Computed values

[HSE06] α-quartz SiO₂ (No. 154), N_{O}–N_{O} pair, charge -1, spin 1/2, about C1 symmetry, nucleus: O with 2 Si at 1.60 to 1.64 Å, 5.05 Å from the atom with the most spin (remark: HSE06, which gave the structure, may spread the hole too far): isotropic ¹⁷O hyperfine constant A_iso = -4.77 MHz, ¹⁷O anisotropic hfi parameter (A∥ − a)/2 = -0.98 MHz, ¹⁷O NQCC = -5.32 MHz, η = 0.19, site spin magnetisation (Voronoi-cell integration) = 0.006 electrons, local s-channel spin population (PAW-sphere projection) = 0.001 electrons
[HSE06] monoclinic HfO2 (P21/c), interstitial Mo, charge +1, spin 1/2, about C1 symmetry, nucleus: O with 4 Hf at 2.14 to 2.36 Å, 2.82 Å from the atom with the most spin: isotropic ¹⁷O hyperfine constant A_iso = -25.8 MHz, ¹⁷O anisotropic hfi parameter (A∥ − a)/2 = -5.85 MHz, ¹⁷O NQCC = 0.64 MHz, η = 0.60, site spin magnetisation (Voronoi-cell integration) = 0.049 electrons, local s-channel spin population (PAW-sphere projection) = 0.003 electrons